First-principles data

HfO2 [Pca21], F on O's site next to N on O's site, charge +1, spin 1/2, on the O site with 3 Hf at a mean 2.10 Å and the O site with 3 Hf at a mean 2.10 Å, about C1 symmetry, nucleus: Hf with 6 O at 2.03 to 2.28 Å and 1 N at 2.20 Å, 2.2 Å from the atom with the most spin by r2SCAN on HSE06 geometries (remark: the electron may be partly the host's own) → spin-up minus spin-down electron count in the atom's Voronoi cell -0.007 electrons
diamond cubic Si [#227], substitutional Pt impurity adjacent to a substitutional S impurity, charge -1, spin 1/2, about Cs symmetry, nucleus: Si with 4 Si at 2.36 to 2.37 Å, 5.96 Å from the atom with the most spin, mean of 2 alike by r2SCAN on HSE06 geometries (remark: this charge is never the stable one) → spin-up minus spin-down electron count in the atom's Voronoi cell 0.033 electrons
4H-SiC, Ru interstitial defect, 4H polytype, charge -1, spin 1/2, about C1 symmetry, nucleus: Si with 4 C at 1.76 to 1.90 Å, 3.81 Å from the atom with the most spin by HSE06 → spin-up minus spin-down electron count in the atom's Voronoi cell 0.008 electrons, spin-up minus spin-down s occupation in the atom's PAW sphere 0.004 electrons, p-projected spin magnetization within the atom's PAW sphere 0.005 electrons, integrated d spin density inside the atomic PAW sphere 0.001 electrons